Calculated properties

We ran HSE06 on Co3PtGeSi3 [R3] and found that its ΔH_f is -0.24 eV per atom.
We ran r2SCAN on Ga4PAs2Sb [I-42m] and found that its ΔH_f is -0.40 eV per atom.
When magnesium copper antimonide (Mg2Cu3Sb) [P-3m1] is calculated with PET-MAD-S 1.6 (machine-learned potential), the ΔH_f is -0.02 eV per atom.
When AuAgTe4 [P2/c] is calculated with vdW-DF3-opt2, the ΔH_f is -0.04 eV per atom.